Ba2AgAu2 (No. 71)
functional: DFT (r2SCAN)
reflectance (450 nm): 46 %
reflectance (550 nm): 53 %
reflectance (633 nm): 55 %
reflectance (650 nm): 56 %

Ta2NiB2 (No. 127)
functional: DFT (r2SCAN)
reflectance (450 nm): 47 %
reflectance (550 nm): 47 %
reflectance (633 nm): 48 %
reflectance (650 nm): 48 %

Cu3Au4Ga2 (No. 12)
functional: DFT (r2SCAN)
reflectance (450 nm): 54 %
reflectance (550 nm): 63 %
reflectance (633 nm): 73 %
reflectance (650 nm): 74 %

Nb2VRu3 (No. 123)
functional: DFT (r2SCAN)
reflectance (450 nm): 64 %
reflectance (550 nm): 61 %
reflectance (633 nm): 61 %
reflectance (650 nm): 61 %

Sr2IrIn (No. 38)
functional: DFT (r2SCAN)
reflectance (450 nm): 51 %
reflectance (550 nm): 50 %
reflectance (633 nm): 47 %
reflectance (650 nm): 47 %

Ta2VRh (No. 40)
functional: DFT (r2SCAN)
reflectance (450 nm): 64 %
reflectance (550 nm): 69 %
reflectance (633 nm): 67 %
reflectance (650 nm): 66 %

Ti8ON4 (No. 115)
functional: DFT (r2SCAN)
reflectance (450 nm): 52 %
reflectance (550 nm): 55 %
reflectance (633 nm): 57 %
reflectance (650 nm): 58 %

BaPd2Zn (No. 59)
functional: DFT (r2SCAN)
reflectance (450 nm): 41 %
reflectance (550 nm): 48 %
reflectance (633 nm): 53 %
reflectance (650 nm): 54 %

HfNb2C2 (No. 71)
functional: DFT (r2SCAN)
reflectance (450 nm): 45 %
reflectance (550 nm): 46 %
reflectance (633 nm): 47 %
reflectance (650 nm): 47 %

Y2Ni5Zn12 (No. 166)
functional: DFT (r2SCAN)
reflectance (450 nm): 52 %
reflectance (550 nm): 56 %
reflectance (633 nm): 62 %
reflectance (650 nm): 63 %

HoAu (No. 221)
functional: DFT (r2SCAN)
reflectance (450 nm): 33 %
reflectance (550 nm): 40 %
reflectance (633 nm): 60 %
reflectance (650 nm): 64 %

Rh2Be7 (No. 63)
functional: DFT (r2SCAN)
reflectance (450 nm): 48 %
reflectance (550 nm): 59 %
reflectance (633 nm): 59 %
reflectance (650 nm): 59 %